Simulation summary

Q: What does rev-vdW-DF2//r2SCAN+rVV10 give for Me2O adsorbed on hydroxylated α-Al2O3(0001), with 15.3 bridging OH per nm² (coverage 0.73 per nm², intact) (remark: not checked against measurements)?
A: The adsorption energy, negative when adsorption is favourable is -0.50 eV.